Within WC, SrTl in Pm-3m is found to have an electronic DOS in a window of about ±0.2 eV centered on the Fermi energy of 0.583 states/eV per atom, an avg. Fermi velocity v_F of 7.567 10⁵ m/s, a directionally averaged bare plasma frequency of 5.506 eV and a ρ × λ (directional average) of 13.88 10⁻¹⁶ Ω m².
Within PW91, HfTiN2 in P4/mmm is found to have an electronic DOS in a window of about ±0.2 eV centered on the Fermi energy of 0.406 states/eV per atom and an avg. Fermi velocity v_F of 7.370 10⁵ m/s.
Within GGA-PBE, PdAu6AgIn2 in P3m1 (remark: doubtful) is found to have an electronic DOS in a window of about ±0.2 eV centered on the Fermi energy of 0.342 states/eV per atom.
Within PW91, Zn3Bi2 in Pn-3m (under 6 GPa) (remark: doubtful) is found to have an electronic DOS in a window of about ±0.2 eV centered on the Fermi energy of 0.253 states/eV per atom.
NbW2 in I4/mmm (biaxially strained by -1.6% in the (001) plane) was studied in GGA-PBEsol, where its electronic DOS in a window of about ±0.2 eV centered on the Fermi energy equals 0.418 states/eV per atom.
fcc aluminium was studied in GGA-PBEsol, where its electronic DOS in a window of about ±0.2 eV centered on the Fermi energy equals 0.400 states/eV per atom and its avg. Fermi velocity v_F equals 14.99 10⁵ m/s.
TiWSi4 in Amm2 was studied in GGA-PBE, where its electronic DOS in a window of about ±0.2 eV centered on the Fermi energy equals 0.564 states/eV per atom.
Cu3Sn in Pm-3m (on the lattice of Pt3Sn) was studied in GGA-PBEsol, where its electronic DOS in a window of about ±0.2 eV centered on the Fermi energy equals 0.321 states/eV per atom and its avg. Fermi velocity v_F equals 10.33 10⁵ m/s.